Calculated properties

crystal  space group  theory  result
Li6WP4  P63mc  r2SCAN meta-GGA  ab-plane effective electron mass 4.6 m0; effective mass of electrons along the crystallographic c axis 0.58 m0
RbMo(SO4)2  P-3  r²SCAN+U  ab-plane effective electron mass 6.0 m0
Tl2InCrCl6  R-3  r²SCAN+U+rVV10  ab-plane effective electron mass 2.0 m0; effective mass of electrons along the crystallographic c axis 23 m0
Tl2PbCl2F2  I4/mmm  r²SCAN+rVV10  ab-plane effective electron mass 0.94 m0; effective mass of electrons along the crystallographic c axis 0.62 m0
Mg2NiWO6  P2_1/c  r²SCAN+U  electron effective mass me* at 28° to [101] 2.7 m0; electron effective mass along [010] 5.4 m0; electron effective mass me* at 9° to [10−1] 7.6 m0
POF3  P-3m1  r²SCAN+rVV10  ab-plane effective electron mass 0.64 m0; effective mass of electrons along the crystallographic c axis 0.65 m0
K3ReTeO8  R3m  r2SCAN meta-GGA  ab-plane effective electron mass 19 m0
BaGaNbO5  C2/c  r2SCAN meta-GGA  electron effective mass at 3° from the c axis 0.70 m0; electron effective mass along [010] 2.0 m0; conduction-band effective mass 3° off the bc-plane normal 3.1 m0
KTaOI4  C2  r²SCAN+rVV10  electron effective mass at 8° from the c axis 0.58 m0; conduction-band effective mass 8° off the bc-plane normal 4.4 m0; electron effective mass along [010] 4.7 m0
ZnSb4(NH3)6S7  P-1  r²SCAN+rVV10  electron effective mass me* at 6° to [110] 0.33 m0; electron effective mass me* at 22° to [1−10] 1.9 m0; electron effective mass perpendicular to the ab plane 9.8 m0
Sn2P2O7  C2/c  r²SCAN+rVV10  electron mass parallel to the a-axis 1.6 m0; electron effective mass along [010] 2.7 m0; electron effective mass perpendicular to the ab plane 4.1 m0
C30H24CdN4O8  P-1  r²SCAN+rVV10  me* at 22° from b 3.4 m0; electron effective mass at 8° from the c axis 11 m0